At the hybrid DFT (HSE06) level, V_O with NH added, near the amorphous HfO2/amorphous In2O3 interface (z = 2.4 Å into amorphous In2O3, with z = 0 at interface 1) (remark: one site in one model; the glass itself may hold the carrier; the passivant doesn't stay bonded at the defect; includes a wider rearrangement of the stack; this method missed its lab check) shows a transition level above valence band of amorphous In2O3 (+3/+2) of 1.74 eV and a transition level above valence band of amorphous In2O3 (+2/0) of 1.80 eV.
At the optB88-vdW//rev-vdW-DF2 level, the reaction AlH2(Cp)* → AlH2* + (Cp)* on Al/Ru-terminated RuAl(110) (remark: this method puts whole depositions too far uphill; an adsorbate's ring lies on the surface, and has nearly left its metal) shows a reaction energy (each species adsorbed separately) of 0.15 eV.
At the harmonic transition-state theory on RPBE//rev-vdW-DF2 level, the reaction Al(Me-amd)(C2H5)2* → Al(Me-amd)(C2H5)* + C2H5* on Al-terminated NiAl(100) (Me-amd: N,N'-dimethylacetamidinate) shows a log10 of the backward rate constant in s⁻¹ (300 °C, per site at unit coverages) of 0.1 and a log10 of the reaction probability per collision from the gas (300 °C) of -5.1.
According to r2SCAN+rVV10 with HSE06 band edges, interstitial Cr in 2H-MoTe2 [P63/mmc] (remark: a lower state may be missing; a further charge may be stable) has a highest stable charge of 2 e and a lowest stable charge of -1 e.
According to transition-state theory on RPBE//r2SCAN+rVV10, the reaction O-SiH(OH)2* + H2O → O-Si(OH)3* + H2 (co-reactant's ligand exchange; following O-H* + SiH(NMe2)3 → O-SiH(NMe2)2* + HNMe2 and then O-SiH(NMe2)2* + H2O → O-SiH(NMe2)(OH)* + HNMe2 and then O-SiH(NMe2)(OH)* + H2O → O-SiH(OH)2* + HNMe2; the grafted Si is bonded to one O of the surface) on α-cristobalite SiO2(101) with 4.9 single silanols per nm² (1.63 nm² cell) (remark: r2SCAN+rVV10 missed its lab check on barriers; a higher saddle may lie on the way) has a log10 of the rate of crossing the barrier in s⁻¹ (from the gas at 1 Torr, per free site, 100 °C) of -15.7, a log10 of the rate of crossing the barrier in s⁻¹ (from the gas at 1 Torr, per free site, 200 °C) of -11.9, a log10 of the rate of crossing the barrier in s⁻¹ (from the gas at 1 Torr, per free site, 300 °C) of -9.5, a log10 of the rate of crossing the barrier in s⁻¹ (from the gas at 1 Torr, per free site, 400 °C) of -7.8, a log10 of the rate constant of crossing the barrier in s⁻¹ (from the adsorbed state, 100 °C) of -9.3 and a log10 of the rate constant of crossing the barrier in s⁻¹ (from the adsorbed state, 200 °C) of -4.7.
According to r2SCAN+rVV10 on rev-vdW-DF2 geometries, an ordered monolayer of the phosphonic acid C12H27O3P (R-PO(OH)2 → RPO3* + H2, R = dodecyl) on bare Rh(111) (remark: not checked against measurements; a small difference, which magnifies errors) has a reaction energy per added molecule (on going from 3.22 to 4.02 per nm², negative if favourable) of -2.3 eV and a reaction energy per added molecule (on going from 4.02 to 4.60 per nm², negative if favourable) of -1.5 eV.
At the optB86b-vdW on r2SCAN geometries level, vacancy-mediated yttrium diffusion in Ta2C [P-3m1, trigonal] (on the Ta sublattice, in a pair with one Ta vacancy) (remark: not checked against measurements) shows a solute-vacancy binding energy (positive if they attract) of 1.15 eV.
At the rev-vdW-DF2 level, the band of the symmetric Mo-N stretch of NH bonded to C and two Mo (mixed with the skeletal bend at C bonded to two C, Mo and N; one mode per cell) at the reacting site after the step aniline → NHPh* + H* (aniline dissociates at a bond to H) on bare (110)-oriented Mo (cell covering 1.1 square nanometres) (remark: the product may have lower forms) shows a mean length of the stretching bonds of 2.231 Å.
According to optB88-vdW//rev-vdW-DF2, the ALD surface step SiH4* + F* → SiH3* + HF* on Ir(211) with 12.8 nm⁻² of preadsorbed F (1.09 nm² of surface per periodic cell) (remark: the same calculation in rev-vdW-DF2 missed its lab check on clean surfaces' barriers; the layer rearranges into a higher form than its reference, and a lower one may exist; an adsorbed state may be short-lived; a pose with a barely broken bond is lower; the products may have a lower form, or attract) has a reverse activation barrier from the separately adsorbed products of 1.80 eV.
At the rev-vdW-DF2 level, Nb substituting for one Al atom at a depth of 2.1 Å in Al/Co-terminated CoAl(110) shows a height of Nb above the clean surface's top atoms of -2.01 Å, a displacement of Nb from the lattice site of 0.11 Å, a distance from Nb to the nearest Co of 2.39 Å, a distance from Nb to the nearest Al of 2.87 Å, a Bader charge of Nb of 0.94 e and a largest displacement of a host atom of 0.10 Å.
According to PBEsol on r2SCAN geometries, Bi migration by the vacancy mechanism in Mo3Al [Pm-3n] (on Mo's site, paired with a vacancy of Mo) (remark: the same calculation in r2SCAN missed its lab check; an upper bound) has an activation energy of diffusion at a fixed vacancy concentration of 2.10 eV.
At the PBEsol on HSE06 geometries level, a tungsten dopant on an indium site in InGaZnO4 [P2/m, monoclinic] (Ga and Zn ordered in rows, charge +2, spin 1/2, on the In site with 6 O at a mean 2.19 Å, about Ci symmetry, nucleus: Ga with 5 O at 1.86 to 2.11 Å, 3.64 Å from the atom with the most spin, mean of 2 alike) (remark: sensitive to the k-mesh; the isotropic part lacks core polarization) shows an isotropic ⁶⁹Ga hyperfine coupling a of 23.0 MHz and an axial ⁶⁹Ga hyperfine coupling b (A∥ = a + 2b) of 1.35 MHz.